crystal & case & functional & remark & transition level above valence band of 4H-SiC (+2/0) [eV] \\
\hline
C dangling bond (backed by three Si, a C adatom over a second-layer C) with added F near the interface of nitrided SiO2 on the polar faces of 4H-SiC & 0.4 Å from interface 1 on the nitrided amorphous SiO$_2$ side, Si face (0001) of 4H-SiC & HISS & one site in one model; a lower structure may be missing; the same calculation in HSE06 missed its lab check & 0.26 \\